* tetragonal TlInSe2 (I4/mcm), temperature: 600, bands: hse06, carriers: electrons, doping: 19: strained cells' stresses (r2SCAN+rVV10) P-wave modulus M as provided to AMSET 54 GPa
* cubic Ca3 Sb4 Zn3 (I-43d), temperature: 300, bands: hse06, carriers: electrons, doping: 19: strained cells' stresses (r2SCAN) P-wave modulus M as provided to AMSET 93 GPa
* SnWO4 (Pnna): strained cells' stresses (r2SCAN) P-wave modulus M as provided to AMSET 140 GPa
* hexagonal aluminum monotelluride (AlTe) (P6$_3$/mmc), temperature: 300, bands: hse06, carriers: electrons, doping: 19: strained cells' stresses (r2SCAN+rVV10) P-wave modulus M as provided to AMSET 46 GPa